1. SrCuGe3 (#107): DFT-r2SCAN nearest neighbours (Cu–Ge) 2.44 Å, nearest neighbours (Sr–Ge) 3.31 Å
2. Zn2MnTe3 (#156): r2SCAN+rVV10 net moment 0.00 μB/atom
3. La2Ni3Si2 (#12): DFT-r2SCAN field gradient Vzz (La) -21.7 ×10²¹ V/m², field gradient's asymmetry (La) 0.72, quadrupole coupling size (La) 108 MHz, highest NQR line (La) 21.9 MHz, field gradient Vzz (Si) -1.46 ×10²¹ V/m², field gradient's asymmetry (Si) 0.84
4. Na2SiO2(OH)2·4H2O (#2): r2SCAN+rVV10 electron density of states mass 0.52 m_e, effective density of conduction states at 300 K 9.4e+18 per cm³, distance to the next conduction band 2.30 eV, hole mass 27 m_e, hole density of states mass 19 m_e, effective density of valence states at 300 K 2e+21 per cm³
5. Y2HfO5 (#14): DFT-r2SCAN cohesive energy with spin-orbit coupling 7.32 eV/atom
6. BaGdAgS3 (#63): r2SCAN+rVV10 nearest neighbours (Ag–S) 2.50 Å, nearest neighbours (Gd–S) 2.79 Å, nearest neighbours (Ba–S) 3.10 Å
7. Rb2Na2GeS4 (#15): r2SCAN+rVV10 energy above hull 0.0 meV/atom, cohesive energy 3.45 eV/atom, density 2.82 g/cm³
8. CePaN2Se (#107): DFT-r2SCAN electrons per atom (filled shells, Pa 5f) 1.5, band centre from the Fermi level (filled shells, Pa 5f) -3.12 eV, electrons per atom (filled shells, N 2p) 3.7, band centre from the Fermi level (filled shells, N 2p) -3.84 eV, electrons per atom (filled shells, Se 4p) 4.6, band centre from the Fermi level (filled shells, Se 4p) -3.43 eV
9. Sc2Hf2C3 (#12): DFT-r2SCAN field gradient Vzz (Sc) -3.60 ×10²¹ V/m², field gradient's asymmetry (Sc) 0.01, quadrupole coupling size (Sc) 19.2 MHz, highest NQR line (Sc) 4.11 MHz, field gradient Vzz (Hf) 28.7 ×10²¹ V/m², field gradient's asymmetry (Hf) 0.06
10. RbYbGaTe3 (Cmcm): r2SCAN+rVV10 net moment 0.04 μB/atom
11. C20H22CdN8O6 (#2): r2SCAN+rVV10 energy of formation -0.14 eV/atom
12. Sc5Rh6Sn (#65): DFT-r2SCAN interband ε2 (0.5 eV) 74, interband ε2 (0.75 eV) 49, interband ε2 (1 eV) 31, interband ε2 (1.25 eV) 27, interband ε2 (1.5 eV) 21, interband ε2 (2 eV) 13